First-principles data

compound & symmetry & system & method & result & measured \\
\hline
CuCaI & P-3m1 & - & rev-vdW-DF2 & density 4.41 g/cm³; energy above competing phases 81 meV/atom; states at Fermi level 0.27 per eV per atom & - \\
cubic rhodium silicide & P2$_1$3 & - & PBEsol & density 8.53 g/cm³; states at Fermi level 0.13 per eV per atom & density = 8.51 g/cm³ (cubic) \\
La$_2$BaSe$_4$ & I-42d & - & r²SCAN+rVV10 & density 6.13 g/cm³; energy above competing phases -11 meV/atom; cohesive energy 5.45 eV/atom & - \\
K$_2$SiOTe$_2$ & P2$_1$ & - & r²SCAN & density 3.26 g/cm³; energy above competing phases 35 meV/atom; cohesive energy 3.76 eV/atom & - \\
Li7Ir2Pb & Cmmm & - & r²SCAN & density 6.65 g/cm³; energy above competing phases 98 meV/atom; cohesive energy 3.04 eV/atom; states at Fermi level 0.29 per eV per atom & - \\
FeSi & Pm-3m & - & r²SCAN & density 6.87 g/cm³; cohesive energy 4.94 eV/atom; states at Fermi level 0.129 per eV per atom & FeSi (P213): density = 6.1 g/cm³ \\
BaNb2O5 & I41/amd & - & PBEsol & density 6.62 g/cm³; states at Fermi level 0.27 per eV per atom & - \\
Hf2PbH2 & P-3m1 & - & rev-vdW-DF2 & density 12.62 g/cm³; states at Fermi level 0.388 per eV per atom & - \\
mercury(II) thiocyanate & C2/m & - & r²SCAN+D4 & density 3.84 g/cm³; energy above competing phases 362 meV/atom & density = 3.71 g/cm³ \\
potassium tetrabromoaluminate & I4$_1$/a & - & r²SCAN & density 3.14 g/cm³; energy above competing phases 21 meV/atom; cohesive energy 3.20 eV/atom & - \\
potassium triselenide & Cmc2$_1$ & - & PBEsol & density 3.59 g/cm³ & density = 3.31 g/cm³ (directly measured, not X-ray density) \\
BaLiCl$_3$ & I4/mcm & - & r²SCAN & density 3.52 g/cm³; energy above competing phases 36 meV/atom; cohesive energy 4.06 eV/atom & - \\
ZrIn$_2$Cl$_6$ & Fm-3m & - & r²SCAN+rVV10 & density 3.63 g/cm³; energy above competing phases -43 meV/atom; cohesive energy 3.82 eV/atom & - \\
LaY & P-6m2 & - & r²SCAN & density 5.32 g/cm³ & - \\
cesium germanium bromide & Pmc2$_1$ & - & r²SCAN+rVV10 & density 4.27 g/cm³; energy above competing phases -25 meV/atom; cohesive energy 3.09 eV/atom & - \\
Os$_2$ReNb$_3$ & P-3m1 & no spin & r²SCAN & density 14.57 g/cm³; cohesive energy 7.43 eV/atom; states at Fermi level 0.776 per eV per atom & - \\
HgRhY$_2$ & Fm-3m & - & PBEsol & density 9.13 g/cm³; states at Fermi level 0.67 per eV per atom & - \\
IrTe$_6$I$_3$ & R-3c & - & r²SCAN+D4 & density 6.35 g/cm³; energy above competing phases -21 meV/atom & - \\
BeAuPd & P4mm & - & r²SCAN & density 13.01 g/cm³; cohesive energy 4.10 eV/atom; states at Fermi level 0.312 per eV per atom & - \\
AgCsO & Cmcm & - & r²SCAN+rVV10 & density 4.92 g/cm³; energy above competing phases 49 meV/atom; cohesive energy 3.10 eV/atom & AgCsO (KAgO type, I-4): density = 5.26 g/cm³ (X-ray density) \\
GaPt$_2$Li & Fm-3m & - & r²SCAN & density 14.35 g/cm³; cohesive energy 4.70 eV/atom; states at Fermi level 0.51 per eV per atom & - \\
SnCdNa$_2$ & P6$_3$/mmc & - & r²SCAN+rVV10 & density 4.31 g/cm³; energy above competing phases -58 meV/atom; cohesive energy 2.03 eV/atom; states at Fermi level 0.07 per eV per atom & - \\
Cu$_2$Y$_3$Si$_4$ & P-62m & - & r²SCAN & density 4.99 g/cm³; energy above competing phases 8 meV/atom; cohesive energy 5.10 eV/atom; states at Fermi level 0.42 per eV per atom & - \\
Rh$_3$YB$_2$ & P6/mmm & - & r²SCAN & density 8.87 g/cm³; energy above competing phases 2 meV/atom; cohesive energy 6.24 eV/atom; states at Fermi level 0.36 per eV per atom & - \\
sodium oxalate & P2$_1$/c & - & r²SCAN & density 2.39 g/cm³; energy above competing phases 18 meV/atom; cohesive energy 5.24 eV/atom & - \\
cubic potassium hexafluorosilicate & - & - & r²SCAN & density 2.82 g/cm³; cohesive energy 4.71 eV/atom & density = 2.67 g/cm³ (hieratite) \\
barium hydride chloride & P4/nmm & - & r²SCAN+rVV10 & density 4.21 g/cm³; energy above competing phases -45 meV/atom; cohesive energy 3.87 eV/atom & density = 4.08 g/cm³ (PbClF type, 298 K) \\
Pt$_2$PdFe$_3$ & Cmmm & - & r²SCAN+rVV10 & density 13.45 g/cm³; energy above competing phases 3 meV/atom; cohesive energy 5.51 eV/atom; states at Fermi level 0.61 per eV per atom & - \\
In$_5$Au$_6$Na$_2$ & Pm-3 & - & r²SCAN & density 11.00 g/cm³; energy above competing phases 2 meV/atom; cohesive energy 3.01 eV/atom; states at Fermi level 0.26 per eV per atom & - \\
Ac$_2$O$_2$Te & I4/mmm & - & r²SCAN+rVV10 & density 8.38 g/cm³; energy above competing phases -244 meV/atom; cohesive energy 6.50 eV/atom & - \\
Y$_2$AsTe & P6$_3$/mmc & - & r²SCAN & density 5.84 g/cm³; energy above competing phases -30 meV/atom; cohesive energy 5.11 eV/atom; states at Fermi level 0.45 per eV per atom & - \\
SnIn$_3$PS$_3$ & P3m1 & - & rev-vdW-DF2 & density 4.53 g/cm³; energy above competing phases 59 meV/atom & - \\